Simulation summary

crystal, symmetry, case, theory, remark, result
"loss of one H atom from adsorbed SiH(CH₃)₃ to the Ru(0001) surface, leaving Si(CH₃)₃* and H*, at an oxygen precoverage of 9.8 atoms per nm²", -, 1.02 nm² cell, RPBE//rev-vdW-DF2, -, activation barrier from the adsorbed reactant 0.55 eV
t-Hf₀.₂₅Zr₀.₇₅O₂:Gd (P42/nmc) with 6.25% Gd on the cation sublattice and 1.56% charge-compensating V_O on the O sublattice, -, "stress-free, one quasi-random Zr23Hf7Gd2O63 cell", HSE06, not checked against measurements, shortest edge of the pseudocubic cell 5.104 Å; middle edge of the pseudocubic cell 5.107 Å; longest edge of the pseudocubic cell 5.190 Å
"indium zinc oxide (amorphous, 1 In per 2 Zn)", -, "O atom (bonded to 2 In and 2 Zn; to 2 In and 1 Zn without the defect; 3.84 Å from the defect) at interstitial H (charge -1; as a hydroxyl; nearest metals Zn at 2.3 Å, Zn at 2.4 Å, In at 2.8 Å, Zn at 3.0 Å and In at 3.0 Å)", HSE06 on r2SCAN geometries, "such values missed their lab check; a learned potential made the glass; it may ionize in a larger cell; metals trap two of the electrons, and in HSE06 such forms are almost never as stable as charge +1", quadrupole coupling C_Q of ¹⁷O 2.36 MHz
amorphous In-Ga-Zn oxide (In:Ga:Zn = 3:2:1), -, "In atom (bonded to 6 O; 3.66 Å from the defect) at interstitial H (charge +1; as a hydroxyl; nearest metals Ga at 2.4 Å, In at 2.6 Å, Ga at 2.7 Å, Ga at 2.7 Å and In at 3.2 Å)", r²SCAN, "not checked against measurements; a learned potential made the glass; without the cell's charged background, about 0.2 eV higher per unit of positive charge; with the core hole its sign may differ", initial-state In 1s binding-energy shift (relative to its element's mean in the defect-free film) 0.15 eV; initial-state In 1s binding-energy shift (relative to the same atom without the defect) 0.08 eV
niobium trialuminide (NbAl₃), I4/mmm, "D022 structure, in compression along [001], other stresses relaxed", r²SCAN, -, Young's modulus (at small strain) 279 GPa
regular Hf–O bond near the HfO₂/GaN(0001) interface, -, "1.4 Å into the amorphous HfO2 from interface 1, the Ga face, (0001), of GaN against HfO2, total charge 0, reaction: among the atoms of Hf-O + H2, a step that breaks H-H and forms O-H, Hf-H and Hf-H", RPBE, one path at one site in one model; not checked against measurements, reaction energy (final less initial state) -0.06 eV
"AlH₂(CH₃) adsorbate on NiAl(100), Al-terminated", -, -, rev-vdW-DF2, -, shortest bond from adsorbate Al to surface Al 2.78 Å; shortest bond from adsorbate H to surface Al 1.70 Å; Al-C bond length within the adsorbate 1.97 Å; C-H bond length within the adsorbate 1.10 Å; longest Al-H bond length within the adsorbate 1.82 Å
reconstructed clean C54-TiSi₂(001) after adsorption of 11.5 Br per nm², -, "reaction 1/2 Br2(g) → Br(surface), 1.57 nm² cell", r2SCAN+rVV10, "not checked against measurements; a rebuilt layer, which a real surface needn't reach", mean reaction energy (from zero up to this coverage) -1.84 eV; mean reaction energy (from 7.7 per nm² up to this coverage) -1.29 eV
amorphous HfSiO4, -, "reaction Hf-O + CH3OH → Hf-OCH3 + H-O of one molecule with one Hf-O bond, at one 2.02 Å bond picked as typical, with the attacked Hf bonded to 6 O, and the leaving O to 3 Hf at angles of 113° and 147° to the bond", PBE0-D3(BJ) on r2SCAN+rVV10 geometries, "barely checked against measurements; a learned potential made the glass; other bonds change too; probably about 0.2 eV too low, to judge by coupled cluster on molecules; the search is unsure in glasses with a metal; the attacked bond doesn't fully break", transition-state energy (relative to the free gas and the empty glass) 0.97 eV
"Si-O bond breaking by acid hydrolysis (H₃O⁺, aqueous) in the Si(OSiH₃)F₂-OSiH₃ cluster model of SiO₂", -, "1 further explicit water, etchant at 1 mol/L, associative path", DLPNO-CCSD(T)/CBS//B3LYP-D4 plus ωB97M-V/SMD solvation, "this method missed its lab check; in ωB97M-V/SMD it lies below a neighboring minimum, so is no barrier from that side; with so few waters the separated reactants lie too high, so the etchant seems too reactive", "Gibbs energy of the first transition state relative to the separated reactants (Si-O forms, 25 °C) 87.3 kJ/mol"
amorphous In-Zn oxide (In:Zn = 1:3), -, "O atom (bonded to 4 Zn at 1.95 to 2.02 Å), defect-free, quenched sample 7", HSE06 on r2SCAN geometries, such values missed their lab check; a learned potential made the glass, quadrupole coupling C_Q of ¹⁷O -1.62 MHz
Ti₃AlC(001)/monoclinic HfO₂(001)/Ti₃AlC(001), -, Al atom (bonded to 8 Ti at 2.65 to 2.81 Å and 1 Y at 3.41 Å; bonded to the added Y; 0.3 Å into the electrode from the electrode's outer plane) at Y on Hf's site (2.9 Å into the monoclinic HfO2(001) from the electrode's outer plane) in a stack, PBEsol ΔSCF on r2SCAN geometries, atoms' shifts narrowly missed their lab check; one small model of the interface; the stack's own moments are left out, "core-level Al 2p binding energy (from the Fermi level, calibrated to one measured line) 71.87 eV"
reaction Ti(N(CH3)2)3Cp(g) + SiH3N(CH3)2(g) → TiSi(s) + HN(CH3)2(g) + 3 CH3NCH2(g) + 5/2 C2H4(g), -, -, rev-vdW-DF2, "this method missed its lab check, putting depositions too far uphill", electronic reaction energy 4.36 eV; reaction free energy with each gas at 1 bar (200 °C) 0.79 eV; reaction free energy with each gas at 1 bar (300 °C) 0.08 eV; reaction free energy with each gas at 1 bar (400 °C) -0.62 eV
zinc-blende gallium antimonide, -, "Ga vacancy (V_Ga), net spin 1 μB at charge -2 and 0 μB at charge -3", DD-r2SCAN, depends on the cell's size, transition level above valence band (-2/-3) 0.46 eV; transition level below conduction band (-2/-3) 0.25 eV
half-monolayer (2×1) phase of O in triply coordinated sites on W(110), -, "surface W atom (bonded to O and 10 W, and to In of the adsorbate; 1.2 Å below the adsorbate-free surface's top heavy atom; one of 2 alike) beside the adsorbed product of the step InMe3 → InMe2* + Me*, coverage 0.88 per nm²", RPBE ΔSCF on r2SCAN+rVV10 geometries, "its lab check passed, but had no case like this; the product may have lower forms", "core-level W 4f7/2 binding energy (from the Fermi level, calibrated to one measured line) 31.42 eV; core-level W 4f7/2 binding-energy shift (relative to the substrate's own line) 0.02 eV"
amorphous In-Ga-Zn oxide (In:Ga:Zn = 1:4:1), -, "In atom (with a share of the trapped electrons; neighbours O at 2.23, 2.24, 2.28, 2.36 and 2.45 Å; nearest metal Zn at 2.61 Å; 3.31 Å from the defect) at interstitial H (charge -1; as a hydroxyl; nearest metals Ga at 2.3 Å, Ga at 2.5 Å, Ga at 2.5 Å, Ga at 2.9 Å and In at 3.3 Å)", LAK ΔSCF on r2SCAN geometries, "not checked against measurements; a learned potential made the glass; metals trap two of the electrons, and in HSE06 such forms are almost never as stable as charge +1; includes a lasting rearrangement of the glass; without the cell's charged background, about 0.2 eV higher per unit of positive charge", core-level In 3d binding-energy shift (relative to its element's mean in the defect-free film) -0.78 eV